Computed values

We ran DFT-LDA on GeSb<sub>2</sub>S<sub>4</sub> in R-3m (remark: doubtful: it includes the strain energy of another functional's geometry) and found that its energy relative to the I-4m2 structure is 129.8 meV/atom.